First-principles data

Crystal; Space group; Method; Formation energy [eV atom⁻¹]
Cu2RbS4V; Ama2; r²SCAN+rVV10; -0.97